Calculated properties

MgCrSi (P4/nmm) was studied in r2SCAN, where its 58.4 nm reflectivity calculated with time-dependent DFT equals 4 %, its 30.4 nm reflectivity calculated with time-dependent DFT equals 0.02 %, its inverse absorption coefficient α⁻¹ at 58.4 nm from time-dependent density functional theory equals 36.1 nm and its inverse absorption coefficient α⁻¹ at 30.4 nm from time-dependent density functional theory equals 116.2 nm.